DFT results

r2SCAN predicts that a neutral cesium vacancy defect in elpasolite BiCs₂F₆Na [Fm-3m] (30-atom cell) has a mean outward displacement of first-shell atoms from the defect site of 0.081 Å and a maximum displacement of a host atom from its unrelaxed position of 0.134 Å.
HSE06 predicts that a neutral radium vacancy defect in cubic O₆Ra₂TeZn [Fm-3m] (30-atom cell, from the pure elements) (remark: doubtful: it includes the strain energy of another functional's geometry) has a formation enthalpy of 10.61 eV.
TM predicts that niobium incorporated on the zirconium sublattice in monoclinic titanium zirconium carbide Ti₄Zr₂C₅ [C2/m] (1 in 6) has an electronic DOS in a window of about ±0.4 eV centered on the Fermi energy of 0.458 states/eV per atom.
PBEsol gives trigonal C₂₃GeSi₁₅Zr₉ [P31m] an a of 5.650 Å and a lattice parameter c of 22.05 Å.
PBEsol predicts that tetragonal strontium palladium indium silicide SrPd₂InSi [P4/nmm] has a volume per atom of 20.1 Å³/atom.
PBEsol gives the (100) surface of NbVN2 [Imm2] (7.1 Å film) a specific surface energy of 3.20 J m-2.
PBEsol gives indium incorporated on the gallium sublattice (site 2 of 3) in orthorhombic Ca-Au-Ga-Al compound Ca₂Au₃Ga₄Al [C222] (1 in 12) an electronic DOS in a window of about ±0.4 eV centered on the Fermi energy of 0.403 states/eV per atom.
HSE06 gives the (311) face of L12 MnPt₃ (7.0 Å film) a workfunction of 4.95 eV.
LDA gives Ag substituting for Ti (site 5 of 5) in Zr3Ti5Si8 [Pm] (10% Ag) an electronic DOS in a window of about ±0.4 eV centered on the Fermi energy of 0.455 states/eV per atom.
PBEsol+D3(BJ) gives the (110) face of tetragonal lanthanum uranium arsenide LaUAs₂ [P4/mmm] (8.8 Å film) a workfunction of 3.36 eV.
AM05 gives gallium incorporated on the indium sublattice in rhombohedral silver indium selenide AgInSe₂ [R-3m] (1 in 7) (remark: doubtful: it includes the strain energy of another functional's geometry) a substitution energy of 0.16 eV.
optPBE-vdW gives tetragonal Se₄SiZn₂ [I-42d] (remark: doubtful: it includes the strain energy of another functional's geometry) a formation energy per atom of -0.46 eV per atom.
rVV10 predicts that a neutral Ca vacancy in CaSnBr4 [C2/m] (36-atom cell) has a theoretical largest energy gap near the Fermi level of 2.064 eV and a theoretical gap between the highest occupied and lowest unoccupied levels of 0.000 eV.
PBEsol predicts that cadmium incorporated on the zinc sublattice (site 1 of 3) in orthorhombic Sr-Ag-Zn-Sn compound Sr₂Ag₃Zn₄Sn [C222] (1 in 12) has an electronic DOS in a window of about ±0.4 eV centered on the Fermi energy of 0.451 states/eV per atom.
r2SCAN gives cubic iron germanide Fe₁₃Ge₃ [Pm-3m] an a of 5.769 Å, a theoretical density of 8.165 g cm⁻³, a mean distance to the closest neighbouring atom of 2.475 Å and a mean nearest-neighbour (NN) distance of germanium for a coordination number of 8 of 2.513 Å. Measurements on it find a = 5.763 Å.
PBEsol gives La2CeSn3Bi6 [C2/m] a formation energy per atom of -0.57 eV per atom.